formula	symmetry	theory	volume dependence of the magnetic moment, ∂ln m/∂ln V	bulk modulus −V(∂P/∂V) [GPa]
C1 Fe1 Y2	Immm, orthorhombic	r²SCAN+rVV10	0.36	65.4
Fe14 Ga1 V1	Cmmm, orthorhombic	r²SCAN	0.69	166
Mn1 Rh1 Zn4	Immm, orthorhombic	r²SCAN	0.39	132
Au1 Ga3 Sc4	Pmm2, orthorhombic	r²SCAN	-16.7	78.7
Ca2 Fe1 Pt3 Si4	P-4m2, tetragonal	r²SCAN	1.31	126
Ba1 La2 Rh1	R-3m, rhombohedral	r²SCAN	-0.37	18.9
A15 Ti₃Hg	-	r²SCAN	5.50	122
Au6 Sc1 Ti1	Pmm2, orthorhombic	r²SCAN	1.70	147